Measurements on SiO2 (alpha, P3121) find a formation enthalpy of -910.94 kJ/mol, or -3.1471 eV/atom (298 K). Within DFT (r2SCAN), SiO₂ in I4₁/amd (remark: doubtful: it includes the strain energy of another functional's geometry) is found to have an E_f of -2.85 eV/atom.

Within DFT-LDA, PbPt3S4 in Pmmm is found to have an E_f of -0.39 eV/atom.

InAlAsSb in Pmm2 was studied in DFT-LDA (remark: doubtful: it includes the strain energy of another functional's geometry), where its E_f equals -0.17 eV/atom.

When LaAlO3 (perovskite, R-3c) is measured, the formation enthalpy is -1801.6 kJ/mol (298 K). Within DFT (PBEsol), cubic LaAlO₃ in Pm3̄m (remark: doubtful: it includes the strain energy of another functional's geometry) is found to have an E_f of -3.50 eV/atom.